First-principles data

Compound, Case, Theory, Remark, Result
C2H6 adsorbed on bare bixbyite-structured In2O3(111), "molecular adsorption, coverage 0.56 nm⁻²", RPBE-D3//r2SCAN+rVV10, -, adsorption energy (negative if bound) -0.30 eV
"Al(NMe2)3 adsorbed on TiN(111), with a full layer of NH in the places of the next N", "molecular adsorption, coverage 1.08 nm⁻²", r2SCAN+rVV10, "not checked against measurements; an idealized termination; counts from the monomer, though the vapour can be largely dimers", adsorption energy (negative if bound) -1.15 eV
SiF4 adsorbed on Si-terminated C49-TiSi2(021) (axes a < c < b), -, r2SCAN+rVV10//rev-vdW-DF2, the same calculation in rev-vdW-DF2 missed its lab check, "adsorption energy (negative if bound) -0.22 eV; formation energy (against HF(g), SiH4(g) and H2(g)) -5.76 eV"
Al(CH3)Cl2 adsorbate on the Al/Ir-terminated IrAl(110) facet, -, rev-vdW-DF2, this method missed its lab check, "adsorption energy (negative if bound) -1.94 eV; formation energy (against Al(s), CH4(g), HCl(g) and H2(g)) -3.47 eV"
"adsorbed H2O2 on alpha-quartz SiO2(0001), 9.7 geminal SiOH/nm²", "molecular adsorption, coverage 0.70 nm⁻²", HSE06-D3//r2SCAN+rVV10, the same calculation in r2SCAN+rVV10 missed its lab check, adsorption energy (negative if bound) -0.55 eV
SiCl4 on GaN(0001) where each top Ga atom carries either OH (three in four) or H2O (one in four), "molecular adsorption, coverage 0.95 nm⁻²", HSE06-D3//r2SCAN+rVV10, "not checked against measurements; partly dissociated, with a bond stretched by over 18%; the slab has an unscreened polarization field; the surface is metastable, as it has a lower form; at best metastable, as a reacted form is lower in r2SCAN+rVV10; a bond of the surface opens", adsorption energy (negative if bound) -0.93 eV
H/m-HfO2(-111) (bare surface), θ = 0.76 nm⁻², ωB97M-V//r2SCAN+rVV10, not checked against measurements, adsorption energy (negative if bound) -1.13 eV; adsorption energy (against half a free H2 molecule) 1.23 eV
Al(CH3CH(CH2)CH3)2(Me-amd) adsorbed on Al/Co-terminated CoAl(110), "Me-amd: N,N'-dimethylacetamidinate", r2SCAN+rVV10//rev-vdW-DF2, the same calculation in rev-vdW-DF2 missed its lab check; the program warned about an electronic state; the slab's lower magnetic state isn't used, "adsorption energy (negative if bound) -2.41 eV; formation energy (against Al(s), CH4(g), NH3(g) and H2(g)) 7.23 eV"
O2 adsorbate on the Co/Si-terminated CoSi2(110) facet, -, r2SCAN+rVV10//rev-vdW-DF2, the same calculation in rev-vdW-DF2 missed its lab check, adsorption energy (negative if bound) -3.11 eV; formation energy (against H2O(g) and H2(g)) 1.86 eV
SiH3(NiPr2) adsorbed on Si(111) with monolayer CH3 termination of the top Si atoms, "molecular adsorption, coverage 0.87 nm⁻²", RPBE-D3//r2SCAN+rVV10, not checked against measurements, adsorption energy (negative if bound) -0.40 eV
thiophene adsorbed on bare Cu2O(111), "molecular adsorption, coverage 0.81 nm⁻²", r2SCAN+rVV10, not checked against measurements, adsorption energy (negative if bound) -1.39 eV
N2* on Ru(10-15), -, r2SCAN+rVV10//rev-vdW-DF2, the same calculation in rev-vdW-DF2 missed its lab check, adsorption energy (negative if bound) -1.20 eV; formation energy (against NH3(g) and H2(g)) 0.79 eV
Si2H6 on the hydroxylated (-111) facet of monoclinic-phase ZrO2 bearing 4.5 bridging OH nm⁻², "molecular adsorption, coverage 0.75 nm⁻²", HSE06-D3//r2SCAN+rVV10, not checked against measurements; a bond of the surface opens, adsorption energy (negative if bound) -1.18 eV
Br2 on clean Ge(100)-p(2×2) with buckled dimers, "molecular adsorption, coverage 0.78 nm⁻²", rev-vdW-DF2//r2SCAN+rVV10, "the same calculation in r2SCAN+rVV10 missed its lab check; the gap nearly closes, so it's sensitive to the cell and method; at best metastable, as a reacted form is lower in r2SCAN+rVV10", adsorption energy (negative if bound) -0.93 eV
AsH3 on 1 ML OH-capped 4H-SiC(0001) (one OH atop each top Si), "molecular adsorption, coverage 1.02 nm⁻²", rev-vdW-DF2//r2SCAN+rVV10, not checked against measurements; an idealized termination, adsorption energy (negative if bound) -0.18 eV
"atomic S adsorbed on hydroxylated α-Al2O3(0001), with 15.3 bridging OH per nm²", θ = 0.73 nm⁻², HSE06-D3//r2SCAN+rVV10, not checked against measurements, adsorption energy (negative if bound) -1.60 eV
RhCl(PF3)2 adsorbed on Rh(111) with an Si precoverage of 10.2 nm⁻², 1.57 nm² surface supercell, rev-vdW-DF2, this method missed its lab check on clean surfaces; an adsorbed state may be short-lived; it may split as it lands, adsorption energy (negative if bound) -3.83 eV
"butanal adsorbed on diamond(100)-(2×1), with one H on each dimer atom", "molecular adsorption, coverage 0.99 nm⁻²", ωB97M-V//r2SCAN+rVV10, not checked against measurements, adsorption energy (negative if bound) -0.48 eV
acetic acid adsorbed on amorphous Si3N4 with 4.3 NH2 and 4.3 NH per nm², "molecular adsorption, coverage 0.86 nm⁻²", RPBE-D3//r2SCAN+rVV10, "not checked against measurements; one small patch, and a learned potential made the glass; the surface is metastable, as it has a lower form", adsorption energy (negative if bound) -0.94 eV
"SiH2I2 adsorbed on hydroxylated wurtzite ZnO(10-10), with 3.0 terminal OH, 3.0 bridging OH and 3.0 H2O per nm²", "molecular adsorption, coverage 0.75 nm⁻²", r2SCAN+rVV10, "not checked against measurements; at best metastable, as a reacted form is lower in r2SCAN+rVV10", adsorption energy (negative if bound) -1.36 eV
surface-bound SiCl3F on silicon-terminated TaSi2(10-12), -, r2SCAN+rVV10//rev-vdW-DF2, the same calculation in rev-vdW-DF2 missed its lab check, "adsorption energy (negative if bound) -0.41 eV; formation energy (against HF(g), SiH4(g), HCl(g) and H2(g)) -4.27 eV"
"F2 adsorbed on hydroxylated rutile SnO2(110), with 4.7 terminal OH and 4.7 bridging OH per nm²", "molecular adsorption, coverage 0.78 nm⁻²", RPBE-D3//r2SCAN+rVV10, "not checked against measurements; depends on the slab's thickness; at best metastable, as a reacted form is lower in r2SCAN+rVV10", adsorption energy (negative if bound) -0.25 eV
"HfCl4/NiO(100), clean surface", "molecular adsorption, coverage 0.73 nm⁻²", HSE06-D3//r2SCAN+rVV10, not checked against measurements; no Hubbard U, adsorption energy (negative if bound) -2.94 eV
In(CH3)3* on clean MgO(100), "molecular adsorption, coverage 0.71 nm⁻²", RPBE-D3//r2SCAN+rVV10, not checked against measurements, adsorption energy (negative if bound) -1.31 eV
"MoO2Cl2 adsorbed on fluorinated bixbyite Y2O3(111), with 3.1 bridging F per nm²", "coverage 0.52 per nm², intact", ωB97M-V//r2SCAN+rVV10, "not checked against measurements; at best metastable, as a reacted form is lower in r2SCAN+rVV10", adsorption energy (negative if bound) -2.50 eV
CH3CCH on Ru/Si-terminated RuSi(110) (CsCl prototype), -, r2SCAN+rVV10//rev-vdW-DF2, the same calculation in rev-vdW-DF2 missed its lab check, adsorption energy (negative if bound) -1.89 eV; formation energy (against CH4(g) and H2(g)) 3.41 eV
adsorbed cyclo-C(CH3)CH2CH2CH2CH2CH on the (110) surface of molybdenum, -, RPBE//rev-vdW-DF2, the same calculation in rev-vdW-DF2 missed its lab check, adsorption energy (negative if bound) 0.19 eV; formation energy (against CH4(g) and H2(g)) 6.86 eV
EtOH adsorbed on a free monolayer of h-BN, "coverage 0.74 per nm², intact", RPBE-D3//r2SCAN+rVV10, not checked against measurements, adsorption energy (negative if bound) -0.29 eV
adsorbed SiBr2I2 on the silicon-terminated (210) surface of TiSi (indexed with b < c < a), -, r2SCAN+rVV10//rev-vdW-DF2, "the same calculation in rev-vdW-DF2 missed its lab check; an adsorbate has partly split; some starts fell apart, so it may be short-lived", "adsorption energy (negative if bound) -2.05 eV; formation energy (against HBr(g), SiH4(g), HI(g) and H2(g)) -4.98 eV"
"SiHMe3 adsorbed on Si0.5Ge0.5(100)-(2×1), with one Cl on each dimer atom", "molecular adsorption, coverage 0.82 nm⁻²", RPBE-D3//r2SCAN+rVV10, not checked against measurements; one random arrangement of the alloy, adsorption energy (negative if bound) -0.28 eV
CF3COOH adsorbate on the clean (110) surface of tungsten, "molecular adsorption, coverage 0.88 nm⁻²", vdW-DF2, the same calculation in r2SCAN+rVV10 missed its lab check, adsorption energy (negative if bound) -1.64 eV
"HCOOH on defective single-layer MoS2 (unsupported), with 1 in 16 S sites of the top S layer vacant", "molecular adsorption, coverage 0.72 nm⁻²", HSE06-D3//r2SCAN+rVV10, not checked against measurements, adsorption energy (negative if bound) -0.36 eV